## α-manganese(II) molybdate
r2SCAN+U, with HSE06's ε∞ results
frequency of the highest optical mode at the Γ point (LO–TO splitting included): 992 1/cm
birefringence in the static limit: 0.11